Q: What does r2SCAN give for Ta6W3Ru (space group #11)?
A: The plasma frequency is 4.75 eV, the rms Fermi velocity is 5.30 ×10⁵ m/s, the resistivity times mean free path is 12.6 ×10⁻¹⁶ Ω m², the lowest plasma frequency is 4.63 eV, the highest plasma frequency is 4.98 eV and the resistivity times mean free path along best axis is 11.5 ×10⁻¹⁶ Ω m².

Task: estimate the r2SCAN result for Eu3Cu2Zn2P4 (space group P-3m1).
Answer: plasma frequency 1.31 eV, rms Fermi velocity 2.36 ×10⁵ m/s, resistivity times mean free path 73.1 ×10⁻¹⁶ Ω m², lowest plasma frequency 0.65 eV, highest plasma frequency 1.53 eV and resistivity times mean free path along best axis 54.0 ×10⁻¹⁶ Ω m²

Task: estimate the r2SCAN result for YMn4B (space group P6/mmm).
Answer: plasma frequency 2.48 eV, rms Fermi velocity 1.99 ×10⁵ m/s, resistivity times mean free path 21.2 ×10⁻¹⁶ Ω m², lowest plasma frequency 1.30 eV, highest plasma frequency 2.90 eV and resistivity times mean free path along best axis 16.8 ×10⁻¹⁶ Ω m²

Task: estimate the r2SCAN result for Y2Mg3Cu (space group #194).
Answer: plasma frequency 3.16 eV, rms Fermi velocity 3.16 ×10⁵ m/s, resistivity times mean free path 16.4 ×10⁻¹⁶ Ω m², lowest plasma frequency 2.79 eV, highest plasma frequency 3.32 eV and resistivity times mean free path along best axis 14.8 ×10⁻¹⁶ Ω m²

Q: What does r2SCAN give for MgMnNi4 (space group F-43m)?
A: The plasma frequency is 4.45 eV, the rms Fermi velocity is 3.47 ×10⁵ m/s, the resistivity times mean free path is 11.9 ×10⁻¹⁶ Ω m² and the spin polarisation of current is 65 %.

Task: estimate the r2SCAN result for FeCo6Pt (space group #12).
Answer: plasma frequency 6.08 eV, rms Fermi velocity 4.50 ×10⁵ m/s, resistivity times mean free path 8.07 ×10⁻¹⁶ Ω m², lowest plasma frequency 5.98 eV, highest plasma frequency 6.23 eV and resistivity times mean free path along best axis 6.76 ×10⁻¹⁶ Ω m²

Task: estimate the r2SCAN result for ordered W0.8125Mo0.1875 (space group #38).
Answer: plasma frequency 6.83 eV, rms Fermi velocity 8.54 ×10⁵ m/s, resistivity times mean free path 10.1 ×10⁻¹⁶ Ω m², lowest plasma frequency 6.83 eV, highest plasma frequency 6.84 eV and resistivity times mean free path along best axis 10.1 ×10⁻¹⁶ Ω m²

Task: estimate the r2SCAN result for In4Sn2Bi (space group #166).
Answer: plasma frequency 7.85 eV, rms Fermi velocity 12.0 ×10⁵ m/s, resistivity times mean free path 10.1 ×10⁻¹⁶ Ω m², lowest plasma frequency 7.16 eV, highest plasma frequency 8.17 eV and resistivity times mean free path along best axis 9.10 ×10⁻¹⁶ Ω m²

Q: What does r2SCAN give for V2NiSi (space group #123)?
A: The plasma frequency is 4.09 eV, the rms Fermi velocity is 3.58 ×10⁵ m/s, the resistivity times mean free path is 11.8 ×10⁻¹⁶ Ω m², the lowest plasma frequency is 2.98 eV, the highest plasma frequency is 4.55 eV and the resistivity times mean free path along best axis is 9.39 ×10⁻¹⁶ Ω m².

Q: What does r2SCAN give for BaZn2Ga2 (space group #139)?
A: The plasma frequency is 5.72 eV, the rms Fermi velocity is 8.03 ×10⁵ m/s, the resistivity times mean free path is 12.6 ×10⁻¹⁶ Ω m², the lowest plasma frequency is 4.55 eV, the highest plasma frequency is 6.22 eV and the resistivity times mean free path along best axis is 10.7 ×10⁻¹⁶ Ω m².

Q: What does r2SCAN give for Y2GeP (space group #63)?
A: The plasma frequency is 2.86 eV, the rms Fermi velocity is 4.80 ×10⁵ m/s, the resistivity times mean free path is 31.0 ×10⁻¹⁶ Ω m², the lowest plasma frequency is 2.27 eV, the highest plasma frequency is 3.69 eV and the resistivity times mean free path along best axis is 17.5 ×10⁻¹⁶ Ω m².

Task: estimate the r2SCAN result for Mg4HfPt5 (space group #123).
Answer: plasma frequency 5.93 eV, rms Fermi velocity 7.41 ×10⁵ m/s, resistivity times mean free path 11.1 ×10⁻¹⁶ Ω m², lowest plasma frequency 5.70 eV, highest plasma frequency 6.04 eV and resistivity times mean free path along best axis 10.1 ×10⁻¹⁶ Ω m²

Task: estimate the r2SCAN result for Ca4Ag3Au (space group #25).
Answer: plasma frequency 4.60 eV, rms Fermi velocity 5.72 ×10⁵ m/s, resistivity times mean free path 15.1 ×10⁻¹⁶ Ω m², lowest plasma frequency 4.09 eV, highest plasma frequency 5.46 eV and resistivity times mean free path along best axis 11.2 ×10⁻¹⁶ Ω m²

Q: What does r2SCAN give for HfZr2IrAu2Al3 (space group #38)?
A: The plasma frequency is 2.72 eV, the rms Fermi velocity is 3.51 ×10⁵ m/s, the resistivity times mean free path is 26.2 ×10⁻¹⁶ Ω m², the lowest plasma frequency is 1.99 eV, the highest plasma frequency is 3.74 eV and the resistivity times mean free path along best axis is 13.0 ×10⁻¹⁶ Ω m².

Task: estimate the r2SCAN result for MgRhAu2 (space group P4/mmm).
Answer: plasma frequency 5.38 eV, rms Fermi velocity 5.83 ×10⁵ m/s, resistivity times mean free path 10.6 ×10⁻¹⁶ Ω m², lowest plasma frequency 5.35 eV, highest plasma frequency 5.44 eV and resistivity times mean free path along best axis 10.0 ×10⁻¹⁶ Ω m²

Task: estimate the r2SCAN result for Ti2Pd2Zn3 (space group #12).
Answer: plasma frequency 2.52 eV, rms Fermi velocity 3.35 ×10⁵ m/s, resistivity times mean free path 27.0 ×10⁻¹⁶ Ω m², lowest plasma frequency 2.45 eV, highest plasma frequency 2.62 eV and resistivity times mean free path along best axis 25.6 ×10⁻¹⁶ Ω m²

Q: What does r2SCAN give for Ca2Pd7In12 (space group #174)?
A: The plasma frequency is 3.89 eV, the rms Fermi velocity is 5.79 ×10⁵ m/s, the resistivity times mean free path is 21.2 ×10⁻¹⁶ Ω m², the lowest plasma frequency is 2.69 eV, the highest plasma frequency is 5.56 eV and the resistivity times mean free path along best axis is 11.3 ×10⁻¹⁶ Ω m².

Task: estimate the r2SCAN result for NbBe2 (space group #227).
Answer: plasma frequency 2.97 eV, rms Fermi velocity 3.12 ×10⁵ m/s and resistivity times mean free path 19.0 ×10⁻¹⁶ Ω m²

Task: estimate the r2SCAN result for Ir5PdAl6 (space group #65).
Answer: plasma frequency 3.34 eV, rms Fermi velocity 4.35 ×10⁵ m/s, resistivity times mean free path 21.4 ×10⁻¹⁶ Ω m², lowest plasma frequency 2.83 eV, highest plasma frequency 3.82 eV and resistivity times mean free path along best axis 17.1 ×10⁻¹⁶ Ω m²

Q: What does r2SCAN give for SrCu4Sn12 (space group #204)?
A: The plasma frequency is 3.93 eV, the rms Fermi velocity is 5.94 ×10⁵ m/s and the resistivity times mean free path is 20.1 ×10⁻¹⁶ Ω m².

Task: estimate the r2SCAN+rVV10 result for SrAg2AlSe4 (space group #23).
Answer: plasma frequency 2.15 eV, rms Fermi velocity 3.46 ×10⁵ m/s, resistivity times mean free path 42.0 ×10⁻¹⁶ Ω m², lowest plasma frequency 1.91 eV, highest plasma frequency 2.43 eV and resistivity times mean free path along best axis 32.8 ×10⁻¹⁶ Ω m²

Task: estimate the r2SCAN result for SrPt3As (space group #107).
Answer: plasma frequency 3.48 eV, rms Fermi velocity 3.51 ×10⁵ m/s, resistivity times mean free path 15.3 ×10⁻¹⁶ Ω m², lowest plasma frequency 3.27 eV, highest plasma frequency 3.86 eV and resistivity times mean free path along best axis 11.8 ×10⁻¹⁶ Ω m²

Task: estimate the r2SCAN result for LaZn (space group #51).
Answer: plasma frequency 4.06 eV, rms Fermi velocity 4.00 ×10⁵ m/s, resistivity times mean free path 13.8 ×10⁻¹⁶ Ω m², lowest plasma frequency 3.56 eV, highest plasma frequency 4.38 eV and resistivity times mean free path along best axis 12.0 ×10⁻¹⁶ Ω m²

Task: estimate the r2SCAN result for La8Co3Ir (space group #8).
Answer: plasma frequency 2.14 eV, rms Fermi velocity 2.91 ×10⁵ m/s, resistivity times mean free path 33.1 ×10⁻¹⁶ Ω m², lowest plasma frequency 1.66 eV, highest plasma frequency 2.49 eV and resistivity times mean free path along best axis 25.7 ×10⁻¹⁶ Ω m²